Computed values

We ran PBEsol on r²SCAN+rVV10 geometries on a freestanding Hf₀.₅Zr₀.₅O₂ membrane with (001) faces and 6 cation layers, derived from the polar oIII polymorph (Pca2_1) (polar c axis, alternating Hf and Zr planes, relaxed in-plane lattice parameters, as-cut areas used, clean surfaces labeled by the as-cut polarization) (remark: not checked against measurements; the film left that phase as it relaxed, and what it became depends on the search) and found that its surface excess energy per unit area relative to the parent crystal, averaged over both sides is 0.929 J m-2, its excess energy over the monoclinic bulk crystal (space group P21/c) is 311.3 meV per cation and its ΔE_vac (P+ surface minus P− surface) is 0.01 eV.